[DFT-LDA] MnNiS4 (space group C2/m), sheet, 1 layer: density of states within about 0.2 eV of the Fermi level = 0.380 states/eV per atom, largest spin moment on one atom = 2.594 μB
[BLYP] RhZn(110) (space group Pm-3m), 6.3 Å thick film: density of states within about 0.2 eV of the Fermi level = 0.942 states/eV per atom
[GGA-PBEsol] RuRh2Ga3(10-10) (space group P-3m1), 7.3 Å thick film: density of states within about 0.2 eV of the Fermi level = 0.553 states/eV per atom
[GGA-PBEsol] Ni2AuSn2Sb2(10-11) (space group R-3m), 7.3 Å thick film: density of states within about 0.2 eV of the Fermi level = 0.493 states/eV per atom
[r²SCAN] HfFeGe(001) (space group P4/nmm), 12.4 Å thick film: density of states within about 0.2 eV of the Fermi level = 0.393 states/eV per atom
[BEEF-vdW] Ni5Sn(100) (space group Cmmm), 7.3 Å thick film: density of states within about 0.2 eV of the Fermi level = 1.394 states/eV per atom, spin polarisation near the Fermi level = -38.18 %, largest spin moment on one atom = 0.264 μB
[r²SCAN] ScZr2Zn5 (space group I4/mmm): density of states within about 0.2 eV of the Fermi level = 0.459 states/eV per atom
[BEEF-vdW] Ti4BiN2S(11-20) (space group P-6m2), 4.8 Å thick film: density of states within about 0.2 eV of the Fermi level = 0.765 states/eV per atom